Calculated properties

RPA, on RPBE's structures predicts that the (0001) facet of rhombohedral nickel gallium germanide (Ni2GaGe3) (No. 160) (sites: 2) has a RPA adsorption energy of CO of -0.11 eV. RPA, on RPBE's structures gives the (0 0 1) facet of orthorhombic Nb-Ni-Ir compound NbNi2Ir (No. 63) a RPA adsorption energy of CO of -1.61 eV. RPA, on RPBE's structures gives the (0001) facet of rhombohedral Ru-Rh compound RuRh4 (No. 166) (sites: 2) a RPA adsorption energy of CO of -1.58 eV.